DFT results

At the GGA-PBEsol level, an In_Ge center (site 4 of 4) in Sn₅Ge₇ (space group P4̄m2, #115) (1 out of 14) shows a substitutional energy of 0.3 eV. At the HSE level, MgYAgAu (space group I4/mmm, #139) shows a formation enthalpy of -0.5 eV/atom. According to HSE, a (110)-oriented slab of Zr₂TaFe (thickness: approx. 9 Å) has a density of electronic states g(E) within roughly 0.2 eV on either side of the Fermi level of 0.523 states/eV per atom and a spin polarisation in the vicinity of the Fermi level of -14.89 %. According to r2SCAN+SOC, the (110) facet of Au₇Ag₂In₂ (space group C2/m, #12) (18.6 Å thick film) has a work function φ of 4.5 eV. At the GGA-PBEsol level, AuCu4Mg4 (space group I4/mmm) shows a calculated bandgap of 0.0 eV. At the LDA level, Mn₂Ag₂AlS₆ (space group C2/m, #12) shows a density of electronic states g(E) within roughly 0.4 eV on either side of the Fermi level of 0.415 states/eV per atom, a spin polarisation in the vicinity of the Fermi level of -69.59 % and a maximum local spin moment of 2.686 μ_B. According to MS-B86bl, the (111) facet of L12 AgCu₃ (6.4 Å thick film) (remark: doubtful: it includes the strain energy of another functional's geometry) has a γ_surf of 1.2 J m-2. According to r²SCAN, CaBi₂SnO₆ (space group R3, #146) has a lattice constant a of 5.890 Å and a unit cell dimension c of 14.80 Å.